Computed values

At the r2SCAN+rVV10 level, a full inhibitor layer of methanethiol (bound by MeSH + OH* → CH3S* + H2O) on OH-terminated amorphous Al2O3 (7.2 OH nm⁻²) (1.11 nm² surface unit cell, packing density 4.5 molecules/nm²) (remark: one patch of a glass that a learned potential made; the full layer is unfavourable at 200 °C and 100 Pa; the slab has a lower form) shows a mean surface-adsorbate S-Al bond length of 2.33 Å, a mean qB of the largest adsorbed fragment of each molecule of -0.78 e and a Δμz of the cell relative to the uninhibited surface, with z along the outward normal and positive meaning positive end outward of -0.19 e Å.